Simulation summary

Within r2SCAN, interstitial N in beta-Ga2O3 (C2/m) (net spin 1 μB at charge +2 and 2 μB at charge +1, in a metastable form at charge +2) is found to have a ΔQ (+2/+1) of 5.38 amu^½ Å and a maximum ionic displacement between the +2 and +1 charge states of 0.56 Å.
Within r2SCAN, oxygen vacancy in amorphous indium–gallium–zinc oxide (In:Ga:Zn atomic ratio 3:1:2) (O–(2 In, 1 Zn) sites, mean value) (remark: a learned potential made the glass; not checked against measurements) is found to have an energy relative to the mean O site, charge state +2 of -0.11 eV.
the gas-phase dissociation AsOBr → AsBr + O was studied in B2GP-PLYP-D3(BJ)//ωB97X-D3(BJ) (remark: not checked against measurements), where its D_0 equals 5.14 eV.
layered hexagonal GaN, held flat (relaxed lattice, no epitaxial constraint) was studied in LDA (remark: not checked against measurements), where its energy relative to the wurtzite-type (B4) structure equals 487.0 meV per formula unit.
Within r2SCAN+rVV10, a single Cu adatom on the Ru(0001) surface whose outermost layer is one-quarter Zr (remark: this method missed its lab check on metal adatoms; the added element's arrangement is assumed) is found to have an adsorption energy relative to the free atom (negative = bound) of -3.991 eV.
Within r2SCAN+rVV10, the band of the rock of CH3 bonded to Si (mixed with the wag of SiH2 bonded to C and Ge; 2 modes per cell) at the reacting site after the step SiH3CH3(g) → SiH2CH3* + H* (at the two atoms of one dimer (bare Si and bare Ge)) on bare silicon (001) surface with a 2×1 reconstruction (2.4 nm² per periodic cell) (remark: the product may have lower forms) is found to have a contribution of the assigned motion to the band of 61 %.
a lone Ti adatom at a step of Mo(110) whose edge runs along a close-packed row was studied in transition-state theory on r2SCAN+rVV10 (remark: this method missed its lab check on barriers; the slab's magnetism may be an artefact; the prefactor is assumed, and may be tenfold off), where its Γ$_{ex}$ per path for step descent at 25 °C equals 0.00015 s⁻¹, its Γ$_{ex}$ per path for step descent at 100 °C equals 0.29 s⁻¹, its Γ$_{ex}$ per path for step descent at 250 °C equals 1600 s⁻¹ and its Γ$_{ex}$ per path for step descent at 400 °C equals 190000 s⁻¹.
Within r2SCAN+rVV10 on rescaled rev-vdW-DF2 geometries, Si in place of one Rh atom 2.2 Å below the stepped Rh(211) surface (remark: the same calculation in rev-vdW-DF2 missed its lab check on pure metals; the slab may have a lower magnetic state) is found to have a substitution energy of Si for Rh relative to bulk Si and bulk Rh of -1.74 eV and a ΔE$_{seg}$ (this site minus the equivalent site at 4.5 Å depth) of -0.53 eV.
Within RPA@PBEsol//r2SCAN+rVV10, SiH$_{4}$ on clean InP(110) (molecular adsorbate, areal density 0.68 nm⁻²) (remark: not checked against measurements) is found to have an adsorbate binding energy E$_{b}$ (more negative = stronger binding) of -0.24 eV.
A substitutional cadmium impurity at the aluminum site in α-Al$_{2}$O$_{3}$ (total magnetic moment 1 μB for q = 0 and 0 μB for q = -1) was studied in HISS (remark: this method missed its lab check), where its E(0/−) - E$_{VBM}$ equals 1.59 eV and its E$_{CBM}$ - E(0/−) equals 7.86 eV.
the reaction Al(N(CH3)2)(C2H5)2* → Al(N(CH3)2)(C2H5)* + C2H5* on Al-terminated Al3Ta(110) was studied in r2SCAN+rVV10//rev-vdW-DF2 (remark: this method puts whole depositions too far uphill), where its reaction energy with each species adsorbed separately equals 0.19 eV.
Within transition-state theory on r2SCAN+rVV10, the etch step (*O)2SiF2 + H2O(g) → (*O)SiF2(OH) + *OH (H2O breaking the Si-O back bond; once the site has reacted with 1 HF) on amorphous SiO2 with 1.4 free OH per nm² (at the Si that starts bonded to F at 1.58, F at 1.58, O at 1.59 and O at 1.60 Å, whose 1.60 Å bond breaks, 1.45 nm² cell) (remark: this method missed its lab check on barriers; one patch of a glass that a learned potential made; one site of one small amorphous model; the surface is metastable, as it has a lower form) is found to have a log10 of the reaction rate per free site in s⁻¹ from the gas phase at 1 Torr and 25 °C of -8.1, a log10 of the reaction rate per free site in s⁻¹ from the gas phase at 1 Torr and 250 °C of -3.8, a log10 of the reaction rate per free site in s⁻¹ from the gas phase at 1 Torr and 600 °C of -1.3, a log base 10 of the per-second reaction rate constant of the adsorbed species at 25 °C of -5.0, a log base 10 of the per-second reaction rate constant of the adsorbed species at 250 °C of 2.0 and a log base 10 of the per-second reaction rate constant of the adsorbed species at 600 °C of 5.8.
gaseous CoBr(CO)⁺ (quartet, cation of: bromo(carbonyl)cobalt) was studied in ωB97X-D3(BJ), where its Hirshfeld partial charge on cobalt equals 0.65 e, its Hirshfeld partial charge on bromine equals 0.04 e, its Hirshfeld fragment charge of CO equals 0.32 e, its Hirshfeld spin population on the Co atom equals 2.64, its Hirshfeld spin population on the Br atom equals 0.34 and its Hirshfeld spin population of the CO ligand equals 0.03.
A Ga atom (bonded to 3 N at 1.97 to 2.01 Å; 1.9 Å from the defect's centre; 5.9 Å into the Al0.25Ga0.75N from the interface at the Ga face (0001) of Al0.25Ga0.75N) at an N vacancy (charge 0; spin moment 1 μB; 6.1 Å into the Al0.25Ga0.75N from the interface at the N face (000-1) of Al0.25Ga0.75N) in a stack of Al$_{2}$O$_{3}$/Al$_{0.25}$Ga$_{0.75}$N(0001) was studied in r2SCAN ΔSCF on HSE06 geometries (remark: atoms' shifts narrowly missed their lab check; one small model of the interface; the glass has partly ordered; the mean of any spin-split line), where its Ga 2p XPS peak shift towards higher binding energy from the mean peak position inside defect-free Al$_{0.25}$Ga$_{0.75}$N equals -0.42 eV.
The vacancy-niobium pair (V$_{\mathrm{O}}$–Nb$_{\mathrm{Hf}}$) in m-HfO$_{2}$ (O site with 4 Hf ligands, mean bond length 2.20 Å, net spin moment 2 μB when the charge is -1 and 1 μB when it is -2) was studied in r2SCAN + one-dimensional multiphonon theory with HSE06 coupling (remark: such values missed their lab check badly, and real capture can be far faster), where its electron capture cross-section σ$_{n}$ at 300 K via direct multiphonon emission, defect charge q = -1 before capture equals 3.5e-19 cm².
A boron interstitial in cubic diamond (C) (q = +1, defect density 1×10²⁰ cm⁻³, without phonon-carrier scattering) was studied in r2SCAN + T-matrix and Boltzmann transport (remark: this method missed its lab check on dopants that give free carriers), where its κ$_{L}$ (300 K, massless defect, IFC perturbation only) equals 591 W/mK.
Within r2SCAN + dilute-defect thermodynamics, Al$_{2}$Sc (Fd$\bar{3}$m) (Sc excess of 0.2 at.%) (remark: this method missed its lab check on diffusion in compounds; a lower path may exist) is found to have an Arrhenius activation energy of diffusion by Al interstitials at 300 °C, including defect formation and migration of 4.70 eV and an Arrhenius activation energy of diffusion by Sc interstitials at 300 °C, including defect formation and migration of 4.35 eV.
a 5-atom Co cluster on θ-TaN(0001), with a full layer of NH in the places of the next N (lowest form found, unreacted with the surface) was studied in r2SCAN+rVV10 (remark: this method missed its lab check; rests on an intact structure that is metastable against reacting with the surface; the program warned about an electronic state; the slab's magnetism may be an artefact; an idealized termination; the reference is hcp Co, though this method puts fcc lower), where its energy per metal atom referenced to the bulk phase of the metal equals 2.03 eV.
Within HSE06 on r2SCAN geometries, an O atom (bonded to 2 In and 1 Ga at 1.89 to 2.22 Å) in amorphous InGaZnO4 (cooled at 270 K/ps) (defect-free, quenched sample 6) (remark: such values missed their lab check; a learned potential made the glass; the sign means little, as η is near 1) is found to have a ¹⁷O quadrupolar coupling constant C_Q of 4.64 MHz.
the gas-phase dissociative electron attachment e⁻ + InH2(SMe) → InH2 + SMe⁻ was studied in PBE0-D3(BJ)//ωB97X-D3(BJ) (remark: not checked against measurements), where its thermodynamic threshold (T = 0 K) equals 1.35 eV.
polar o-HfO$_{2}$ with 3.12% of the cations replaced by Ca and 1.56% of the O sites left vacant as compensation (biaxially strained (-3%) (111) film, single Hf$_{31}$CaO$_{63}$ SQS, coherent polarization reversal, O-crossing path through Pbcm (cation planes traversed)) was studied in r2SCAN+rVV10, where its saddle-point volume per cation site equals 31.71 Å3 and its computed band gap (at the transition state) equals 3.8 eV.
Within r2SCAN-D4//ωB97X-D3(BJ), the product complex of the gas-phase ligand exchange Cu(acac)2 + AlH3 → CuH(acac) + AlH2(acac) (doublet; acac: acetylacetonate) (remark: not checked against measurements) is found to have a relative enthalpy at 298 K (vs. separated reactants) of -212.5 kJ mol⁻¹.
Within r2SCAN+rVV10, the reaction HCOOH → O2CH* + H* (by O-H scission) on bare Cu(111) surface (in-plane cell area 0.88 nm²) (remark: this method missed its lab check on barriers) is found to have a ΔE‡ (from the adsorbed state) of 0.60 eV and a transition-state energy relative to the separated reactants of 0.00 eV.
the gas-phase DEA reaction GeH$_{3}$Br + e⁻ → GeH$_{3}$⁻ + Br was studied in ωB97M-V//ωB97X-D3(BJ) (remark: not checked against measurements), where its thermodynamic threshold (T = 0 K) equals 1.79 eV.